Calculated properties

compound	system	method	remark	lowest removal energy found among the sites, with any ligands supplied by the surface [eV]
Si(100) slab with HF uptake of 6.8 molecules per square nanometre, built from the bare p(2×2) surface with buckled dimers	removal of one surface atom as SiF2(g), A = 1.18 nm² per surface cell	HSE06//r2SCAN+rVV10	not checked against measurements; a rebuilt layer, which a real surface needn't reach; an upper bound	2.06
surface of amorphous InGaZnO₄, initially clean, on which O atoms at an areal density of 3.4 nm⁻² have each been replaced with 2 F	removal of one surface atom as InF3(g), A = 1.16 nm² per surface cell	rev-vdW-DF2//r2SCAN+rVV10	not checked against measurements; a rebuilt layer, which a real surface needn't reach; an upper bound; one patch of a glass that a learned potential made	5.99
initially bare wurtzite ZnO(10-10), after adsorbing 6.0 HBr per nm²	removal of one surface atom as H2O(g), 1.34 nm² cell	HSE06//r2SCAN+rVV10	not checked against measurements; a rebuilt layer, which a real surface needn't reach; an upper bound	0.96
copper (110) surface, bare before adsorption, with 22.3 × 10¹⁴ O atoms/cm² adsorbed	removal of one surface atom as CuO(g), A = 0.72 nm² per surface cell	RPBE//r2SCAN+rVV10	not checked against measurements; a rebuilt layer, which a real surface needn't reach; an upper bound; r2SCAN+rVV10's magnetism here may be an artefact	3.80
F adsorbed on clean TiN(100), coverage 5.6 nm⁻²	removal of one surface atom as TiF(g), A = 0.71 nm² per surface cell	RPBE//r2SCAN+rVV10	not checked against measurements; an upper bound	6.60
HCl-covered hydroxylated α-Al₂O₃(0001) (bridging OH 15.3 nm⁻², HCl 5.8 nm⁻²)	removal of one surface atom as H2O(g), A = 1.37 nm² per surface cell	RPBE//r2SCAN+rVV10	not checked against measurements; an upper bound	0.92
ruthenium (0001) surface, bare before adsorption, with 7.9 × 10¹⁴ Cl atoms/cm² adsorbed	removal of one surface atom as RuCl4(g), A = 0.76 nm² per surface cell	r2SCAN+rVV10	not checked against measurements; an upper bound	8.84
initially bare Si0.5Ge0.5(100), with buckled dimers (p(2×2)), after adsorbing 4.9 HCl per nm²	removal of one surface atom as SiCl4(g), A = 1.23 nm² per surface cell	RPBE//r2SCAN+rVV10	not checked against measurements; a rebuilt layer, which a real surface needn't reach; an upper bound; one random arrangement of the alloy	1.60
initially bare bixbyite In2O3(111), after adsorbing 5.1 HCl per nm²	removal of one surface atom as H2O(g), 1.78 nm² cell	HSE06//r2SCAN+rVV10	not checked against measurements; a rebuilt layer, which a real surface needn't reach; an upper bound	0.72
molybdenum (110) surface, bare before adsorption, with 10.7 × 10¹⁴ H atoms/cm² adsorbed	removal of one surface atom as Mo(g), A = 0.84 nm² per surface cell	rev-vdW-DF2//r2SCAN+rVV10	not checked against measurements; an upper bound	8.23
4H-SiC(0001), with one H on each top Si atom, after adsorbing 12.2 O per nm²	removal of one surface atom as Si(g), A = 0.98 nm² per surface cell	rev-vdW-DF2//r2SCAN+rVV10	not checked against measurements; a rebuilt layer, which a real surface needn't reach; an upper bound; on the hexagonally stacked one of this polytype's two terraces	12.51
aminated (001) surface of monoclinic HfO₂, bearing bridging NH₂ and OH at 3.8 and 3.8 nm⁻², respectively, after adsorbing 7.6 HCl per nm²	removal of one surface atom as H2O(g), A = 1.05 nm² per surface cell	RPBE//r2SCAN+rVV10	not checked against measurements; a rebuilt layer, which a real surface needn't reach; an upper bound; the starting surface has a lower form	0.74
α-cristobalite SiO2(101) with 4.9 F per nm², after replacing 3.7 O per nm² by 2 F each	removal of one surface atom as SiF4(g), 1.63 nm² cell	HSE06//r2SCAN+rVV10	not checked against measurements; an upper bound	1.45
initially bare α-MoO3(010), after adsorbing 7.0 HF per nm²	removal of one surface atom as H2O(g), 1.29 nm² cell	r2SCAN+rVV10	not checked against measurements; a rebuilt layer, which a real surface needn't reach; an upper bound; the slab may be too thin	0.82
La₂O₃ (0001) facet (hexagonal phase, hydroxylated with OH, rearranged) with F in place of OH at an areal density of 2.5 nm⁻²	removal of one surface atom as LaF3(g), A = 1.20 nm² per surface cell	rev-vdW-DF2//r2SCAN+rVV10	not checked against measurements; an upper bound	5.65
rearranged form of bare C54-TiSi2(001), after adsorbing 0.6 Cl per nm²	removal of one surface atom as Ti(g), 1.57 nm² cell	r2SCAN+rVV10	not checked against measurements; a rebuilt layer, which a real surface needn't reach; an upper bound	6.88
initially clean GaAs(110) with 4.4 adsorbed HF molecules per nm²	removal of one surface atom as GaF3(g), A = 1.35 nm² per surface cell	rev-vdW-DF2//r2SCAN+rVV10	not checked against measurements; an upper bound	3.06
H adsorbed on clean AlN(101̄0), coverage 4.3 nm⁻²	removal of one surface atom as NH3(g), A = 0.93 nm² per surface cell	rev-vdW-DF2//r2SCAN+rVV10	not checked against measurements; an upper bound	5.73
β-Si₃N₄(101̄0) slab with 6.8 HCl adsorbed per nm² of its initially bare face	removal of one surface atom as SiCl4(g), A = 1.32 nm² per surface cell	HSE06//r2SCAN+rVV10	not checked against measurements; a rebuilt layer, which a real surface needn't reach; an upper bound	2.31
OH-terminated β-Ga₂O₃(010) (5.8 terminal and 5.8 bridging groups per nm²) with 4.4 HCl adsorbed per nm²	removal of one surface atom as GaCl3(g), A = 1.37 nm² per surface cell	HSE06//r2SCAN+rVV10	not checked against measurements; an upper bound	2.37
(1̄11) surface of hydroxylated monoclinic ZrO₂, 4.5 bridging OH groups per nm², following adsorption of 4.5 HF per nm²	removal of one surface atom as ZrF4(g), A = 1.33 nm² per surface cell	rev-vdW-DF2//r2SCAN+rVV10	not checked against measurements; a rebuilt layer, which a real surface needn't reach; an upper bound	5.80
clean C(100)-(2×1) surface of diamond, with symmetric dimers, after uptake of 4.0 H atoms/nm²	removal of one surface atom as CH4(g), A = 1.01 nm² per surface cell	RPBE//r2SCAN+rVV10	not checked against measurements; an upper bound; its electronic state is in doubt; r2SCAN+rVV10's magnetism here may be an artefact	8.59
platinum (111) surface, bare before adsorption, with 5.0 × 10¹⁴ Cl atoms/cm² adsorbed	removal of one surface atom as Pt(g), A = 0.80 nm² per surface cell	RPBE//r2SCAN+rVV10	not checked against measurements; an upper bound	4.83
initially bare Al(110), after adsorbing 17.8 H per nm²	removal of one surface atom as AlH3(g), 0.90 nm² cell	rev-vdW-DF2//r2SCAN+rVV10	not checked against measurements; a rebuilt layer, which a real surface needn't reach; an upper bound	1.72